{"formula": "RbK₂CeCl₆", "sg": "P2₁/c, no. 14", "xc": "r²SCAN+U", "electron DOS mass mde [m_e]": 35, "conduction band effective density of states Nc at 300 K [per cm³]": 5.2e+21, "energy separation to the next conduction band of the same spin [eV]": 0.00, "exchange splitting between the conduction band minima of the two spin channels [eV]": 0.83, "hole DOS effective mass [m_e]": 24, "effective valence band density of states (300 K) [per cm³]": 2.9e+21}
{"formula": "KNaSnS₃", "sg": "Cmcm, no. 63", "xc": "r²SCAN+rVV10", "electron DOS mass mde [m_e]": 0.45, "conduction band effective density of states Nc at 300 K [per cm³]": 7.6e+18, "spacing of the two lowest CBs [eV]": 0.41, "effective hole mass [m_e]": 1.5, "hole DOS effective mass [m_e]": 3.2, "effective valence band density of states (300 K) [per cm³]": 1.5e+20}
{"formula": "Na₃H₂At", "sg": "I4/mmm, no. 139", "xc": "r²SCAN", "electron DOS mass mde [m_e]": 0.84, "conduction band effective density of states Nc at 300 K [per cm³]": 1.9e+19, "spacing of the two lowest CBs [eV]": 0.85, "effective hole mass [m_e]": 1.1, "hole DOS effective mass [m_e]": 1.6, "effective valence band density of states (300 K) [per cm³]": 5.3e+19}
{"formula": "BaReH₉", "sg": "P6₃/mmc, no. 194", "xc": "r²SCAN", "electron DOS mass mde [m_e]": 1.6, "conduction band effective density of states Nc at 300 K [per cm³]": 5e+19, "spacing of the two lowest CBs [eV]": 0.86, "effective hole mass [m_e]": 1.2, "hole DOS effective mass [m_e]": 1.9, "effective valence band density of states (300 K) [per cm³]": 6.7e+19}
{"formula": "BaV₂O₅", "sg": "Pmmn, no. 59", "xc": "r²SCAN+U", "electron DOS mass mde [m_e]": 7.8, "conduction band effective density of states Nc at 300 K [per cm³]": 5.5e+20, "energy separation to the next conduction band of the same spin [eV]": 0.00, "effective hole mass [m_e]": 8.8, "hole DOS effective mass [m_e]": 14, "effective valence band density of states (300 K) [per cm³]": 1.4e+21}
{"formula": "TlAlS₂", "sg": "C2/c, no. 15", "xc": "r²SCAN+rVV10", "electron DOS mass mde [m_e]": 1.0, "conduction band effective density of states Nc at 300 K [per cm³]": 2.6e+19, "spacing of the two lowest CBs [eV]": 0.17, "effective hole mass [m_e]": 0.51, "hole DOS effective mass [m_e]": 0.60, "effective valence band density of states (300 K) [per cm³]": 1.2e+19}
{"formula": "C17H16N2", "sg": "I41", "xc": "r²SCAN+rVV10", "electron DOS mass mde [m_e]": 14, "conduction band effective density of states Nc at 300 K [per cm³]": 1.3e+21, "spacing of the two lowest CBs [eV]": 0.00, "effective hole mass [m_e]": 5.3, "hole DOS effective mass [m_e]": 8.3, "effective valence band density of states (300 K) [per cm³]": 6e+20}
{"formula": "LiMn4O8", "sg": "P212121", "xc": "r²SCAN+U", "electron DOS mass mde [m_e]": 3.8, "conduction band effective density of states Nc at 300 K [per cm³]": 1.8e+20, "energy separation to the next conduction band of the same spin [eV]": 0.00, "effective hole mass [m_e]": 12, "hole DOS effective mass [m_e]": 15, "effective valence band density of states (300 K) [per cm³]": 1.4e+21}
{"formula": "ZnFeP₂O₇", "sg": "P-1, no. 2", "xc": "r²SCAN+U", "electron DOS mass mde [m_e]": 0.59, "conduction band effective density of states Nc at 300 K [per cm³]": 1.1e+19, "energy separation to the next conduction band of the same spin [eV]": 0.32, "hole DOS effective mass [m_e]": 26, "effective valence band density of states (300 K) [per cm³]": 3.3e+21, "ΔE to next VB (same spin) [eV]": 0.23}
{"formula": "MnGa2TeO8", "sg": "Cmmm", "xc": "r²SCAN+U", "electron DOS mass mde [m_e]": 8.3, "conduction band effective density of states Nc at 300 K [per cm³]": 6e+20, "energy separation to the next conduction band of the same spin [eV]": 0.29, "effective hole mass [m_e]": 1.8, "hole DOS effective mass [m_e]": 1.8, "effective valence band density of states (300 K) [per cm³]": 5.9e+19}
{"formula": "C₁₅H₈ClFO₂", "sg": "P-1, no. 2", "xc": "r²SCAN+rVV10", "electron DOS mass mde [m_e]": 5.1, "conduction band effective density of states Nc at 300 K [per cm³]": 2.9e+20, "spacing of the two lowest CBs [eV]": 0.33, "effective hole mass [m_e]": 6.1, "hole DOS effective mass [m_e]": 5.5, "effective valence band density of states (300 K) [per cm³]": 3.2e+20}
{"formula": "Bi₄Ta₂O₁₁", "sg": "P-1, no. 2", "xc": "r²SCAN", "electron DOS mass mde [m_e]": 4.4, "conduction band effective density of states Nc at 300 K [per cm³]": 2.3e+20, "spacing of the two lowest CBs [eV]": 0.01, "effective hole mass [m_e]": 5.1, "hole DOS effective mass [m_e]": 7.8, "effective valence band density of states (300 K) [per cm³]": 5.5e+20}
{"formula": "Na2BeSi2O6", "sg": "Fdd2", "xc": "r²SCAN", "electron DOS mass mde [m_e]": 0.51, "conduction band effective density of states Nc at 300 K [per cm³]": 9e+18, "spacing of the two lowest CBs [eV]": 1.28, "effective hole mass [m_e]": 19, "hole DOS effective mass [m_e]": 19, "effective valence band density of states (300 K) [per cm³]": 2e+21}
{"formula": "LiGdSeS", "sg": "R3m, no. 160", "xc": "r²SCAN", "electron DOS mass mde [m_e]": 1.3, "conduction band effective density of states Nc at 300 K [per cm³]": 3.8e+19, "energy separation to the next conduction band of the same spin [eV]": 0.00, "effective hole mass [m_e]": 1.0, "hole DOS effective mass [m_e]": 2.6, "effective valence band density of states (300 K) [per cm³]": 1e+20}
{"formula": "Rb₃SrPu₂O₉", "sg": "Cm, no. 8", "xc": "r²SCAN", "electron DOS mass mde [m_e]": 6.5, "conduction band effective density of states Nc at 300 K [per cm³]": 4.1e+20, "energy separation to the next conduction band of the same spin [eV]": 0.07, "effective hole mass [m_e]": 23, "hole DOS effective mass [m_e]": 15, "effective valence band density of states (300 K) [per cm³]": 1.4e+21}
{"formula": "alpha-BaZn2As2", "sg": "Pnma", "xc": "r²SCAN", "electron DOS mass mde [m_e]": 0.48, "conduction band effective density of states Nc at 300 K [per cm³]": 8.3e+18, "spacing of the two lowest CBs [eV]": 0.38, "effective hole mass [m_e]": 0.45, "hole DOS effective mass [m_e]": 0.57, "effective valence band density of states (300 K) [per cm³]": 1.1e+19}